{"formula": "orthorhombic H2S (hydrogen sulfide)", "sg": "Pbcm, #57", "xc": "r²SCAN+D4", "density [g cm⁻³]": 1.31, "energy above the convex hull of competing phases [meV per atom]": -67, "experiment": "H2S (phase not stated): density 1.217 g/cm³ (78 K)"}
{"formula": "Ba2HgAs2", "sg": "I4/mmm", "xc": "r²SCAN+rVV10", "density [g cm⁻³]": 5.59, "energy above the convex hull of competing phases [meV per atom]": 72, "cohesive energy E_c [eV per atom]": 3.28}
{"formula": "monoclinic (As4S4)(NH3)2", "sg": "C2, #5", "xc": "r²SCAN+rVV10", "density [g cm⁻³]": 2.66, "energy above the convex hull of competing phases [meV per atom]": 28, "cohesive energy E_c [eV per atom]": 3.25}
{"formula": "monoclinic Ag2FeIO6", "sg": "P2_1/c, #14", "xc": "DFT (r2SCAN)", "density [g cm⁻³]": 7.14, "cohesive energy E_c [eV per atom]": 3.40}